formula & space group & case & theory & result \\
\hline
Mo$_2$S$_3$Se & - & freestanding sheet & DFT (r2SCAN) & hole mass (harmonic mean over directions) 2.820 m_e \\
orthorhombic AgNO$_2$ & Imm2, no. 44 & +2.4% [100] uniaxial strain & rVV10 & hole mass (harmonic mean over directions) 1.761 m_e; energy relative to the unstrained cell 0.362 meV/atom; uniaxial stress, positive in tension 0.321 GPa \\